Calculations on the (011) face of CaAu2 (Imma) with r²SCAN yield a work function φ of 3.77 eV.